Calculated properties

BaSrCu4Se4 (Pmn21)
functional: DFT-HSE06
computed electronic band gap: 1.60 eV

GaHf$_{5}$Ge$_{3}$ (P6$_{3}$/mcm, No. 193), compare: mixture
functional: DFT (LDA)
computed E$_{g}$ (LDA): 0.00 eV

Pt$_{3}$Sr$_{2}$Ba$_{6}$P$_{3}$ (R3, No. 146)
functional: DFT-r2SCAN
density ρ: 6.29 g cm⁻³
energy relative to competing phases: 39 meV/atom
atomisation energy per atom: 4.10 eV/atom
total DOS at the Fermi energy: 0.56 per eV per atom

K2Pd6Sb (C2/m), (110) surface
functional: DFT-r2SCAN
WF: 2.69 eV

GaN: GaN with 1 F, 1 N and 1 Si added, and 1 Ga removed, structure 91cff5
functional: PBEsol
net change in energy since the start: -1.03 eV

Tl$_{3}$SeBr (Pnma, No. 62)
functional: HSE06+D3
formation enthalpy: -0.55 eV/atom

Lu5Pt2Ga (I4/mcm)
functional: DFT-r2SCAN
magnetic moment: 0.00 μB/atom

TiSiSe (Pnma, No. 62)
functional: r2SCAN+rVV10
formation enthalpy: -0.78 eV/atom